DFT results

Q: What does rev-vdW-DF2 give for TaH3(cyclo[CCHCHCHCH])Cp adsorbed on Si-terminated TaSi2(10-12)?
A: The length of the longest Ta-C bond within the adsorbed species is 2.42 angstrom, the maximum C–C bond distance in the adsorbate is 1.53 angstrom and the length of the longest Ta-H bond within the adsorbed species is 1.95 angstrom.

Task: estimate the rev-vdW-DF2 result for TaH2(NH2)Cp2 adsorbed on N-terminated ε-TaN(10-11).
Answer: length of the longest Ta-C bond within the adsorbed species 2.62 angstrom, d_C–H of the adsorbed species 1.15 angstrom, length of the longest Ta-H bond within the adsorbed species 2.00 angstrom and d_Ta–N of the adsorbed species 2.35 angstrom